First-principles data

Task: estimate the transition-state theory on rev-vdW-DF2//r2SCAN+rVV10 result for the reaction Ru(PhEt)(Et-chd) → C16H21Ru* + H* (by C-H scission; Ru(PhEt)(Et-chd) = (1-ethyl-1,4-cyclohexadiene)(ethylbenzene)ruthenium) on Cu2O(100) with 5.6 bridging OH/nm² (model of native copper oxide) (10 Pa gas pressure, 1.43 nm² cell) (remark: this method missed its lab check on sticking probabilities; a lower path may exist; crowded by its periodic images; with estimated vibrations).
Answer: log10 of the first-order rate constant for reaction of the adsorbed species, in s⁻¹, at 250 °C -1.9

Q: What does harmonic transition-state theory on r2SCAN+rVV10//rev-vdW-DF2 give for SiCl2I* → SiCl2* + I* on C49 TiSi2(021) (Si-terminated, a < c < b setting) (remark: the same calculation in rev-vdW-DF2 missed its lab check on barriers; the surface itself rearranges; a bond is so stretched that an adsorbate may be little more than its pieces)?
A: The log10 of the forward rate constant in s⁻¹ at 200 °C is 9.6, the log10 of the forward rate constant in s⁻¹ at 300 °C is 10.3 and the log10 of the forward rate constant in s⁻¹ at 400 °C is 10.7.

Task: estimate the r2SCAN result for Al-terminated L12 Al3Sc(100) with one adsorbed O atom per cell (slab cell with in-plane area A = 134 Å^2).
Answer: mean Al–O bond distance across the interface between added atoms and substrate 1.88 Å

Q: What does r2SCAN-D4//ωB97X-D3(BJ) give for the gas-phase dissociative ionization e⁻ + TaF5(OMe2) → TaF5 + Me2O⁺ + 2 e⁻ (remark: not checked against measurements)?
A: The thermodynamic threshold (T = 0 K) is 10.54 eV.

Task: estimate the r2SCAN result for Sc at the Σ3 (111)[1-10] STGB in bcc Mo (1.45 solutes per nm² of boundary) (remark: this method missed its lab check).
Answer: ΔE_seg of the lowest-energy segregation site vs. the most stable bulk Mo site (negative = favourable) -0.45 eV

Q: What does HSE06-D3(BJ)//r2SCAN+rVV10 give for the reaction C3H8(g) → CH(CH3)2* + H* (dissociative adsorption; CH(CH3)2 goes to the Ga rest atom and H to the Ga adatom) at an adatom and the nearest rest atom (bare Ga and bare Ga) on Ga-adatom-stabilized clean GaN(0001)-(2×2) surface (1.05 nm² surface cell) (remark: r2SCAN+rVV10 missed its lab check on barriers)?
A: The transition-state energy relative to the adsorbed state is 1.51 eV, the saddle-point energy relative to the separated reactants is 1.07 eV, the ΔE‡_rev is 1.54 eV and the overall kinetic barrier (largest cumulative energy climb between any state and a later one) is 1.51 eV.

Q: What does rev-vdW-DF2 give for the band of the antisymmetric Si-F stretch of F bonded to Si (one mode per cell) on amorphous SiO2 with 4.1 F per nm² (1.5 nm² cell) (remark: such values missed their lab check in r2SCAN+rVV10; one small patch, and a learned potential made the glass)?
A: The harm. freq. is 965 cm^-1.

Task: estimate the r2SCAN result for the Si_{Zr} defect in monoclinic ZrO2 in P21/c (net magnetization 1 μB (q = +1), 0 μB (q = 0), metastable geometry for q = 0) (remark: it has rearranged away from the named sites; such energies were too low in their lab check).
Answer: vertical luminescence energy for conduction-band electron capture, initial defect charge +1 2.41 eV